{"compound": "Sn at the Σ17 [001] (530) STGB in Mo (bcc)", "system": "solute concentration per unit boundary area: 1.15 nm⁻²", "method": "r²SCAN", "remark": "this method missed its lab check", "lowest segregation energy E_seg,min with respect to the most stable solute site in bulk Mo (negative if bound) [eV]": -0.76}